{"compound": "Cd₂Hg₂Se₃S", "space_group": "C2", "method": "r²SCAN", "mass density [g/cm³]": 6.570, "average distance from each atom to its closest neighbor [Å]": 2.597, "lattice constant a [Å]": 13.63, "b-axis lattice constant [Å]": 6.088, "unit-cell edge length c [Å]": 6.091, "β angle of the conventional unit cell [degrees]": 116.5}
{"compound": "ZnNi₂Cu₃", "space_group": "P6/mmm", "system": "at the lattice parameters of MgNi₂Cu₃", "method": "r²SCAN", "magnetic moment [μB/atom]": 0.0}
{"compound": "Ta4NbMo2", "space_group": "Cmmm", "method": "PBEsol", "longitudinal sound speed in the polycrystalline material [km/s]": 4.551, "v_t (polycrystal) [km/s]": 1.931, "Debye temperature (elastic) [K]": 250.8}
{"compound": "KNaAsH", "space_group": "P3m1", "method": "r2SCAN+D3(BJ)-ATM", "volume per atom [Å^3/atom]": 24}
{"compound": "normal spinel zinc orthostannate", "method": "MACE-MPA-0 (machine-learned potential)", "volume per atom [Å^3/atom]": 12}
{"compound": "YHf₂N₃", "space_group": "P3̄m1", "method": "rev-vdW-DF2", "volume per atom [Å^3/atom]": 12}
{"compound": "AgHg2GaS4", "space_group": "I-42m", "method": "BLYP", "lowest ω_opt(Γ) (< 0 if imaginary) [cm^-1]": 24.93}
{"compound": "ZrV₄W", "space_group": "F4̄3m", "system": "under 9 GPa pressure", "method": "OFR2", "mean density of states in a window of roughly ±0.2 eV centred on E_F [states/eV per atom]": 1.367}